DFT results

Compound  Symmetry  Case  Method  Remark  Result
moganite (SiO2)  C2/c  +2% uniaxial strain along [001], other dimensions held  mBJ  doubtful  reciprocal of the direction-averaged inverse hole effective mass 4.149 m_e
InNaO  P4/mmm  -  MACE-MPA-0 (machine-learned potential)  -  G_H 37.92 GPa; Young's modulus (Voigt–Reuss–Hill average) 94.36 GPa; highest Γ-point phonon frequency of the simulation cell 376.0 cm-1
PdCoGaAl  P4mm  at 6 GPa  PBEsol  -  volume per atom 12.4 Å³/atom
α-LiIO₃  -  +1% biaxial strain in the (0001) plane  PBE  -  strain energy per atom 0.536 meV/atom; mean in-plane stress (negative in compression) 0.968 GPa